Computed values

Q: What does rev-vdW-DF2 give for Sr2CuO2Cl2 (I4/mmm)?
A: The electronic density of states near the Fermi level (within about 0.2 eV) is 0.124 states/eV per atom.

Task: estimate the DFT-HSE06 result for SiGeC2 (P3m1) (at 8 GPa).
Answer: theoretical band-gap energy 2.58 eV

Q: What does WC give for tetragonal ScNbO4 (scandium orthoniobate) (No. 115)?
A: The hole effective mass (harmonic mean over directions) is 1.296 m0.

Task: estimate the DFT-r2SCAN result for PtCuAsO (P4/nmm) (remark: doubtful).
Answer: formation enthalpy -0.40 eV/atom

Q: What does DFT-r2SCAN give for RbCoBiCl6 (P312) (spins alternating (0001) planes)?
A: The maximum local spin moment is 2.602 μ_B.

Task: estimate the HSE06+D3 result for rhombohedral C4F6 (No. 166) (P = 6 GPa).
Answer: lattice parameter a 6.990 Å, cell length c 7.541 Å, volumetric mass density 2.530 g cm⁻³, mean distance to the closest neighbouring atom 1.307 Å, d_min(F–first shell) 1.338 Å and longest F bond length in the first coordination shell 1.338 Å

Task: estimate the r²SCAN+D3(BJ) result for triclinic C6H6AlIO2 (No. 2) (remark: doubtful).
Answer: electron band mass 4.47 m0

Q: What does optB88-vdW give for hexagonal MoCu5 (No. 189)?
A: The electronic density of states near the Fermi level (within about 0.2 eV) is 0.521 states/eV per atom.

Task: estimate the DFT-PBEsol result for Al4N2AsBi (P3m1) (at 10 GPa).
Answer: V/N 15.0 Å³/atom

Q: What does PBEsol+D3 give for triclinic Li2BeSiTe4 (No. 1) (biaxially strained by +1.5% in the (001) plane)?
A: The electron band mass is 0.51 m0.

Q: What does r²SCAN-L give for Heusler Co2MnGa (No. 225)?
A: The net spin moment is 1.04 μB per atom.
In experiments on Co2MnGa (Fm-3m), the saturation moment per atom is 1.01 μB (cubic Heusler).

Q: What does PET-OMat-S (machine-learned potential) give for tetragonal PtFe6Ni7 (No. 123) (P = 1.5 GPa)?
A: The V/N is 11.5 Å³/atom.

Q: What does MACE-MPA-0 (machine-learned potential) give for orthorhombic Ga2BN3 (No. 44) (P = 2.5 GPa)?
A: The V/N is 9.3 Å³/atom.

Q: What does DFT-PBEsol give for hexagonal close-packed elemental lithium?
A: The bulk modulus K is 14 GPa.
Experimentally, Li (Im-3m) has a bulk modulus of 11.43 GPa (295 K, average of several measurements).

Task: estimate the r²SCAN+rVV10 result for hexagonal CrS (chromous sulfide) (No. 194) (remark: not the ground state).
Answer: formation enthalpy -0.89 eV/atom
Experiment gives CrS (phase not stated) a formation enthalpy of -37.2 kcal/mol, or -0.807 eV/atom (298 K).

Q: What does LAK give for trigonal Nb2C (niobium hemicarbide) (No. 164) ((10-10) plane strained biaxially by +2.25%, remaining dimensions unchanged)?
A: The electronic density of states near the Fermi level (within about 0.2 eV) is 0.277 states/eV per atom and the mean Fermi speed is 3.779 10⁵ m/s.

Q: What does HSE03 give for cubic SrMoS3 (No. 221) (P = 3 GPa)?
A: The theoretical band-gap energy is 0.00 eV.

Task: estimate the MACE-MPA-0 (machine-learned potential) result for orthorhombic Al2BiSbO8 (No. 71).
Answer: Hill shear modulus 102.5 GPa, E_VRH 260.9 GPa, ν_VRH 0.272, longitudinal wave speed cL in a polycrystal 7.174 km s⁻¹, aggregate shear-wave velocity VS 4.013 km s⁻¹ and θD^el 595.4 K

Task: estimate the EAM (force field) result for tetragonal NiAg4 (No. 139).
Answer: V/N 16.1 Å³/atom

Q: What does DFT-PBEsol give for monoclinic Sr2Zr3O8 (No. 12) (P = 8 GPa)?
A: The hole effective mass (harmonic mean over directions) is 1.969 m0.

Task: estimate the DFT-PBEsol result for orthorhombic NiSi2P3 (No. 44) (uniaxial [001] strain of +3%).
Answer: V/N 17.2 Å³/atom

Q: What does DFT-PBEsol give for tetragonal Sr4ZnCdGe4O2S12 (No. 81)?
A: The formation enthalpy is -1.28 eV/atom.

Task: estimate the DFT-PBEsol result for triclinic Au4TeSeS6 (No. 1).
Answer: electron band mass 0.94 m0

Task: estimate the DFT-PBEsol result for tetragonal Pd3NiAu2 (No. 123).
Answer: elastic stiffness constant C33 224.7 GPa, elastic stiffness constant C44 85.57 GPa, maximum local spin moment 0.848 μ_B, ν_VRH 0.373, longitudinal wave speed cL in a polycrystal 4.281 km s⁻¹ and aggregate shear-wave velocity VS 1.927 km s⁻¹